Calculated properties

With transition-state theory on r2SCAN+rVV10, we obtain for the reaction O-H* + Ru(EtCp)2 → O-Ru(EtCp)* + EtCpH (Ru(EtCp)2 = bis(ethylcyclopentadienyl)ruthenium) at a full inhibitor layer of hexamethyldisilazane (bound by SiMe3(NHSiMe3) + H* → SiC3H9* + SiC3H11N; 0.7 per nm²) on methylated a-SiO$_2$ representing SiOCH, with surface densities of 2.8 nm⁻² for Si-CH$_3$ and 1.4 nm⁻² for OH (1.45 nm² cell, gas at 10 Pa) (remark: not checked against measurements; one patch of a glass that a learned potential made; the slab may have a lower form; with estimated vibrations) a Arrhenius activation energy of the reaction from the adsorbed state (250 °C) of 2.34 eV, a log10 of the prefactor of the reaction from the adsorbed state in s⁻¹ (250 °C) of 13.2, a log10 of the rate constant of the reaction from the adsorbed state in s⁻¹ (250 °C) of -9.3, a log10 of the reverse rate constant in s⁻¹ (250 °C) of 7.1, a Arrhenius activation energy of desorption of the gaseous product (250 °C) of 1.49 eV and a log10 of the prefactor of desorption of the gaseous product in s⁻¹ (250 °C) of 19.2. Calculations on the reaction N-H* + ZrCl4 → N-ZrCl3* + HCl on a-Si$_3$N$_4$ with 4.3 NH$_2$/nm² and 4.3 NH/nm² (1.16 nm² cell, gas at 10 Pa) with transition-state theory on ωB97M-V//r2SCAN+rVV10 (remark: r2SCAN+rVV10 missed its lab check on sticking probabilities; an unconfirmed saddle; its edge-sharing tetrahedra may be unusually reactive; one patch of a glass that a learned potential made; the slab has a lower form; with estimated vibrations) yield a Arrhenius activation energy of the reaction from the adsorbed state (250 °C) of 1.28 eV, a log10 of the rate constant of the reaction from the adsorbed state in s⁻¹ (250 °C) of 0.3, a log10 of the reverse rate constant in s⁻¹ (250 °C) of 10.3 and a log10 of the reaction probability per collision (250 °C) of 0.0. Calculations on the reaction Hf(NEtMe)4 → C12H31HfN4* + H* (by C-H scission; Hf(NEtMe)4 = tetrakis(ethylmethylamido)hafnium) at a full inhibitor layer of pyridine (bound by pyridine → pyridine*; 2.5 per nm²), less one molecule per cell, on clean Ru(0001) surface (1.57 nm² cell, gas at 10 Pa) with transition-state theory on rev-vdW-DF2//r2SCAN+rVV10 (remark: not checked against measurements; with estimated vibrations) yield a Arrhenius activation energy of the reaction from the adsorbed state (250 °C) of 0.54 eV, a log10 of the rate constant of the reaction from the adsorbed state in s⁻¹ (250 °C) of 4.6, a log10 of the reverse rate constant in s⁻¹ (250 °C) of 8.6 and a log10 of the reaction probability per collision (250 °C) of -6.3. With transition-state theory on optB88-vdW//r2SCAN+rVV10, we obtain for the reaction O-H* + MoCl5 → O-MoCl4* + HCl at a full inhibitor layer of (dimethylamino)trimethylsilane (bound by SiMe3(NMe2) + H* → SiC3H9* + C2H7N; 2.5 per nm²) on amorphous HfO2 with 6.7 OH per nm² (1.19 nm² cell, gas at 10 Pa) (remark: not checked against measurements; from a constrained structure, not a true saddle; one patch of a glass that a learned potential made; with estimated vibrations) a Arrhenius activation energy of the reaction from the adsorbed state (400 °C) of 0.64 eV, a log10 of the rate constant of the reaction from the adsorbed state in s⁻¹ (400 °C) of 5.9 and a log10 of the reaction probability per collision (400 °C) of -4.8. Calculations on the reaction Hf(NEtMe)4 → C12H31HfN4* + H* (by C-H scission; Hf(NEtMe)4 = tetrakis(ethylmethylamido)hafnium) at a full inhibitor layer of pyridine (bound by pyridine → C5H4N* + ½ H2; 4.7 per nm²), less one molecule per cell, on clean W(110) surface (1.48 nm² cell, gas at 10 Pa) with transition-state theory on optB88-vdW//r2SCAN+rVV10 (remark: not checked against measurements; the inhibitors move aside, over an unknown barrier; with estimated vibrations) yield a Arrhenius activation energy of the reaction from the adsorbed state (250 °C) of 1.46 eV, a log10 of the rate constant of the reaction from the adsorbed state in s⁻¹ (250 °C) of -4.7, a log10 of the reverse rate constant in s⁻¹ (250 °C) of 3.7 and a log10 of the reaction probability per collision (250 °C) of -15.1. With transition-state theory on optB88-vdW//r2SCAN+rVV10, we obtain for the reaction C4H9S* + H2O → BuSH + OH* at a full inhibitor layer of butanethiol (bound by BuSH + OH* → C4H9S* + H2O; 3.1 per nm²) on amorphous Ta2O5 with 4.7 OH per nm² (1.27 nm² cell, gas at 10 Pa) (remark: r2SCAN+rVV10 missed its lab check on layers' densities and losses; one patch of a glass that a learned potential made; the slab has a lower form) a Arrhenius activation energy of the reaction from the adsorbed state (250 °C) of 0.45 eV, a log10 of the rate constant of the reaction from the adsorbed state in s⁻¹ (250 °C) of 8.6, a log10 of the reverse rate constant in s⁻¹ (250 °C) of 8.5, a Arrhenius activation energy of desorption of the gaseous product (250 °C) of 0.85 eV, a log10 of the rate constant of desorption of the gaseous product in s⁻¹ (250 °C) of 10.0 and a log10 of the reaction probability per collision (250 °C) of -1.0. With transition-state theory on r2SCAN+rVV10, we obtain for the reaction AlEt3 → C6H14Al* + H* (by C-H scission; AlEt3 = triethylaluminium) on clean Mo(110) surface (1.12 nm² cell, gas at 10 Pa) (remark: this method missed its lab check on sticking probabilities; a lower path may exist; with estimated vibrations) a Arrhenius activation energy of the reaction from the adsorbed state (250 °C) of 0.38 eV, a log10 of the prefactor of the reaction from the adsorbed state in s⁻¹ (250 °C) of 13.0, a log10 of the rate constant of the reaction from the adsorbed state in s⁻¹ (250 °C) of 9.3, a log10 of the reverse rate constant in s⁻¹ (250 °C) of -1.1 and a log10 of the reaction probability per collision (250 °C) of 0.0. With transition-state theory on r2SCAN+rVV10, we obtain for the reaction O-H* + WCl5 → O-WCl4* + HCl at a full inhibitor layer of acetic acid (bound by AcOH + OH* → C2H3O2* + H2O; 5.4 per nm²) on amorphous Al$_2$O$_3$ with 7.2 OH/nm² (1.11 nm² cell, gas at 10 Pa) (remark: not checked against measurements; a surface atom is drawn up, over an unknown barrier; an unconfirmed saddle; one patch of a glass that a learned potential made; other bonds change too; the reference layer relaxed to a lower form; the slab has a lower form; with estimated vibrations) a Arrhenius activation energy of the reaction from the adsorbed state (400 °C) of 2.95 eV, a log10 of the prefactor of the reaction from the adsorbed state in s⁻¹ (400 °C) of 13.8, a log10 of the rate constant of the reaction from the adsorbed state in s⁻¹ (400 °C) of -8.3 and a log10 of the reaction probability per collision (400 °C) of -16.8. Calculations on the reaction C5H7O2* + H2 → Hacac + H* at a full inhibitor layer of acetylacetone (enol) (bound by Hacac + OH* → C5H7O2* + H2O; 2.0 per nm²) on amorphous TiO$_2$ with 4.1 OH/nm² (1.46 nm² cell, gas at 10 Pa) with transition-state theory on r2SCAN+rVV10 (remark: this method missed its lab check on layers' densities and losses; one patch of a glass that a learned potential made) yield a Arrhenius activation energy of the reaction from the adsorbed state (250 °C) of 1.60 eV, a log10 of the prefactor of the reaction from the adsorbed state in s⁻¹ (250 °C) of 11.3, a log10 of the rate constant of the reaction from the adsorbed state in s⁻¹ (250 °C) of -4.1, a Arrhenius activation energy of desorption of the gaseous product (250 °C) of 0.72 eV, a log10 of the prefactor of desorption of the gaseous product in s⁻¹ (250 °C) of 18.1 and a log10 of the rate constant of desorption of the gaseous product in s⁻¹ (250 °C) of 11.2. With transition-state theory on r2SCAN+rVV10, we obtain for the reaction Mo(NtBu)2(NMe2)2 → Mo(NtBu)2(NMe2)* + NMe2* (Mo(NtBu)2(NMe2)2 = bis(tert-butylimido)bis(dimethylamido)molybdenum) at a full inhibitor layer of acetylacetone (enol) (bound by Hacac → C5H7O2* + ½ H2; 3.4 per nm²), less one molecule per cell, on clean (100)-oriented TiN surface (1.78 nm² cell, gas at 10 Pa) (remark: not checked against measurements; an unconfirmed saddle; with estimated vibrations) a Arrhenius activation energy of the reaction from the adsorbed state (250 °C) of 2.38 eV, a log10 of the prefactor of the reaction from the adsorbed state in s⁻¹ (250 °C) of 8.6, a log10 of the rate constant of the reaction from the adsorbed state in s⁻¹ (250 °C) of -14.3 and a log10 of the reaction probability per collision (250 °C) of -27.1. Calculations on the reaction BuPO3H2 → O2P(OH)Bu* + H* (by O-H scission; BuPO3H2 = butylphosphonic acid) on clean Cu(111) surface (1.48 nm² cell, gas at 10 Pa) with transition-state theory on optB88-vdW//r2SCAN+rVV10 (remark: r2SCAN+rVV10 missed its lab check on sticking probabilities) yield a Arrhenius activation energy of the reaction from the adsorbed state (250 °C) of 0.57 eV, a log10 of the rate constant of the reaction from the adsorbed state in s⁻¹ (250 °C) of 7.7, a log10 of the reverse rate constant in s⁻¹ (250 °C) of 5.7 and a log10 of the reaction probability per collision (250 °C) of -0.4. Calculations on the reaction Si-H* + Si2Cl6 → Si-Cl* + SiH(SiCl3)Cl2 on H-terminated Si(100)-(2×1), one H per surface dimer atom (1.18 nm² cell, gas at 10 Pa) with transition-state theory on HSE06-D3(BJ)//r2SCAN+rVV10 (remark: r2SCAN+rVV10 missed its lab check on sticking probabilities) yield a Arrhenius activation energy of the reaction from the adsorbed state (250 °C) of 1.49 eV, a log10 of the rate constant of the reaction from the adsorbed state in s⁻¹ (250 °C) of -1.7, a log10 of the reverse rate constant in s⁻¹ (250 °C) of -0.8 and a log10 of the reaction probability per collision (250 °C) of -13.2.